DFT results

When SnSi8C (space group R3m) (at 3 GPa) is calculated with r2SCAN, the volume per atom is 18.8 Å^3/atom.